First-principles data

ordered W0.5Mo0.5O3 (space group P4/mmm, #123) by DFT (PBEsol) (remark: doubtful: it includes the strain energy of another functional's geometry) => ΔHf -2.04 eV atom⁻¹
La3Y3TaNbO14 (space group P1, #1) by revTPSS (remark: doubtful: it includes the strain energy of another functional's geometry) => ΔHf -3.34 eV atom⁻¹
SnVSe4 (space group Pc, #7) by DFT (PBEsol) => ΔHf -0.37 eV atom⁻¹
Pb2HgSe2Te (space group Immm, #71) by MACE-MPA-0 (machine-learned potential) => ΔHf -0.34 eV atom⁻¹
Ge2Al2S5 (space group P-3m1) by rev-vdW-DF2 => ΔHf -0.77 eV atom⁻¹
ZnSnO2 (space group I4mm) by PBE+D3(BJ) => ΔHf -1.24 eV atom⁻¹
V2Si (space group P63/mmc) by DFT-LDA (remark: doubtful: it includes the strain energy of another functional's geometry) => ΔHf -0.40 eV atom⁻¹
PbSn4S5 (space group I4/mmm, #139) by SCAN (remark: doubtful: it includes the strain energy of another functional's geometry) => ΔHf -0.40 eV atom⁻¹
LaScAl2O6 (space group Fm-3m) by RPBE => ΔHf -2.80 eV atom⁻¹
SnSiTe (space group P4/nmm) by rev-vdW-DF2 => ΔHf 0.21 eV atom⁻¹
Zr9Cr4Si (space group P6_3/mmc, #194) by DFT (PBE) => ΔHf -0.07 eV atom⁻¹
Ru6PdNiSi4 (space group Pm, #6) by DFT (PBE) => ΔHf -0.40 eV atom⁻¹
CaLa2Sc (space group P-3m1) by optB88-vdW => ΔHf 0.09 eV atom⁻¹
KLaZr2O6 (space group P4/mmm, #123) by DFT (PBEsol) => ΔHf -3.30 eV atom⁻¹
TiNbO4 (space group Cmmm) by rSCAN (remark: doubtful: it includes the strain energy of another functional's geometry) => ΔHf -3.00 eV atom⁻¹
Pb2TiVO6 (space group P4/mmm, #123) by DFT (PBEsol) => ΔHf -2.17 eV atom⁻¹
In3PAs2 (space group Imm2) by DFT (PBEsol) => ΔHf -0.20 eV atom⁻¹
Li4ZrS3O (space group Cmc21) by SevenNet-l3i5 (machine-learned potential) => ΔHf -1.60 eV atom⁻¹
Cd2ZnO3 (space group P-6m2, #187) by SevenNet-0 (machine-learned potential) => ΔHf -1.08 eV atom⁻¹
ordered In0.5Al0.5P (space group P-4m2, #115) by PET-OMAD-S (machine-learned potential) => ΔHf -0.37 eV atom⁻¹
Sr2NbInO6 (space group Fm-3m) by MACE-MPA-0 (machine-learned potential) => ΔHf -2.69 eV atom⁻¹
MgGe2HfO5 (space group P3m1, #156) by r2SCAN+rVV10 => ΔHf -2.08 eV atom⁻¹
NbTi3Si4 (space group Pm, #6) by DFT-LDA => ΔHf -0.83 eV atom⁻¹
SnWO5 (space group Pmn2_1, #31) by revTPSS (remark: doubtful: it includes the strain energy of another functional's geometry) => ΔHf -1.69 eV atom⁻¹